Computed values

## rhombohedral thallium indium diselenide (TlInSe2) (space group R3m)
HSE06 results
theoretical minimum direct band gap: 1.21 eV
experiment: TlInSe2 (TlSe type, I4/mcm): smallest direct gap 1.36 eV (single crystal, forbidden direct transition fit, optical absorption)